First-principles data

Within r²SCAN, a 2D form of GaS (in-plane uniaxial ε = +6%, ⊥ shortest lattice translation) is found to have a lowest ω_opt(Γ) (< 0 if imaginary) of 63.36 1/cm. MoIrSi [F-43m] was studied in r²SCAN, where its lowest ω_opt(Γ) (< 0 if imaginary) equals 246.0 1/cm. AlCu [P-6m2] (+1% strain applied along the [1-100] axis) was studied in EAM (force field), where its lowest ω_opt(Γ) (< 0 if imaginary) equals 159.0 1/cm. Al5C3P [P63mc] was studied in PET-MAD-S 1.6 (machine-learned potential), where its lowest ω_opt(Γ) (< 0 if imaginary) equals 54.76 1/cm. Within SevenNet-0 (machine-learned potential), LaHfNO2 [Pmma] is found to have a lowest ω_opt(Γ) (< 0 if imaginary) of -208.8 1/cm. MgLa2S4 [Fd-3m] (at 1.5 GPa) was studied in PET-OMat-S (machine-learned potential), where its lowest ω_opt(Γ) (< 0 if imaginary) equals 21.80 1/cm. Within PBE+D3(BJ), CdI2-type SnSe2 (under biaxial strain of -3% in the (0001) plane) is found to have a lowest ω_opt(Γ) (< 0 if imaginary) of 120.7 1/cm. perovskite Ti3AlN (-3% strain applied along the [110] axis) was studied in GGA-PBE, where its lowest ω_opt(Γ) (< 0 if imaginary) equals 125.8 1/cm. Within GFN1-xTB (tight binding), WMoSe4 [P-6m2] (-1.5% biaxial strain in the (0001) plane) is found to have a lowest ω_opt(Γ) (< 0 if imaginary) of 22.23 1/cm. La2CoTiO6 [P4/mmm] was studied in CHGNet 0.3.0 (machine-learned potential), where its lowest ω_opt(Γ) (< 0 if imaginary) equals -62.36 1/cm. Within LDA, SnSi5 [P3m1] ((0001)-plane biaxial strain: +2.4%, cell clamped out of plane) is found to have a lowest ω_opt(Γ) (< 0 if imaginary) of 71.40 1/cm. ordered Sc0.5Ga0.5N [R-3m] (under biaxial strain of +1% in the (10-10) plane) was studied in GGA-PBE, where its lowest ω_opt(Γ) (< 0 if imaginary) equals 102.1 1/cm, its average electronic part of the relative permittivity equals 9.151 and its static refractive index n(0) averaged over directions equals 3.025. Within PET-MAD-S 1.6 (machine-learned potential), BaHgF4 [R-3m] is found to have a lowest ω_opt(Γ) (< 0 if imaginary) of 46.47 1/cm. Within PET-MAD-S 1.6 (machine-learned potential), TiW [Cmmm] (+3% uniaxial strain along [010], other dimensions held) is found to have a lowest ω_opt(Γ) (< 0 if imaginary) of 149.4 1/cm. Within rigid-ion Morse (force field), ordered Ge0.5Sn0.5O2 [Cmmm] is found to have a lowest ω_opt(Γ) (< 0 if imaginary) of 166.5 1/cm. AlH2F [P4/mmm] (fixed GaH2F cell) was studied in GGA-PBEsol (remark: doubtful: two programs disagree under PBEsol), where its lowest ω_opt(Γ) (< 0 if imaginary) equals -80.69 1/cm. TiV2NbO8 [C2/m] was studied in PET-OMat-S (machine-learned potential), where its lowest ω_opt(Γ) (< 0 if imaginary) equals -858.6 1/cm. Within GGA-PBEsol, KLaZrO4 [P4/nmm] (fixed KLaTiO4 cell) is found to have a lowest ω_opt(Γ) (< 0 if imaginary) of 58.57 1/cm. Within r²SCAN, ZnTe [P6422] (+0.75% biaxial strain in the (0001) plane) is found to have a lowest ω_opt(Γ) (< 0 if imaginary) of 52.72 1/cm. Within rVV10, B3N2Sb [P63/mmc] is found to have a lowest ω_opt(Γ) (< 0 if imaginary) of -461.2 1/cm. Within PET-OMat-S (machine-learned potential), Mn3Co6Ga2Sb [P-3m1] is found to have a lowest ω_opt(Γ) (< 0 if imaginary) of 93.56 1/cm. Within GGA-PBEsol, InLiO [P4/mmm] ((110)-plane biaxial strain: +4.5%, cell clamped out of plane) is found to have a lowest ω_opt(Γ) (< 0 if imaginary) of 81.95 1/cm. Sr3Ir2S7 [C2/m] was studied in PET-OMat-S (machine-learned potential), where its lowest ω_opt(Γ) (< 0 if imaginary) equals -146.9 1/cm. Within GGA-PBEsol, NbMo [Cmmm] is found to have a lowest ω_opt(Γ) (< 0 if imaginary) of 196.2 1/cm. Within PET-OMat-S (machine-learned potential), TaMoCo3Ni3 [Pm] is found to have a lowest ω_opt(Γ) (< 0 if imaginary) of 108.0 1/cm. Within SevenNet-0 (machine-learned potential), a 2D form of BiTeCl (uniaxial ε = +0.8% along the shortest lattice translation) is found to have a lowest ω_opt(Γ) (< 0 if imaginary) of 56.51 1/cm. Within PBE+D3(BJ), wurtzite CdS [P63mc] is found to have a lowest ω_opt(Γ) (< 0 if imaginary) of 31.55 1/cm. Y3Sc2InP6 [P3m1] was studied in PET-OMAD-S (machine-learned potential), where its lowest ω_opt(Γ) (< 0 if imaginary) equals 54.91 1/cm. ordered Hg0.5Cd0.5Te [P63mc] was studied in GGA-PBE, where its lowest ω_opt(Γ) (< 0 if imaginary) equals 19.26 1/cm. A 2D form of WTe2 (strained +2% along both in-plane axes) was studied in MACE-MPA-0 (machine-learned potential), where its lowest ω_opt(Γ) (< 0 if imaginary) equals 111.5 1/cm. Within GGA-PBEsol, OsSb2 [Pnnm] (+2% uniaxial strain along [100]) is found to have a lowest ω_opt(Γ) (< 0 if imaginary) of 91.11 1/cm. Within MACE-MPA-0 (machine-learned potential), Ge3Sb2Se3Te3 [C2/m] is found to have a lowest ω_opt(Γ) (< 0 if imaginary) of -86.34 1/cm.